Computed values

crystal & space group & case & functional & spin density integrated over the atom's Voronoi cell [electrons] \\
\hline
diamond cubic Si & Fd-3m & interstitial iron paired with a substitutional aluminum dopant, charge +1, spin 2, about Cs symmetry, nucleus: Si with 4 Si at 2.34 to 2.36 Å, 4.81 Å from the atom with the most spin, mean of 2 alike & r2SCAN on HSE06 geometries & 0.036 \\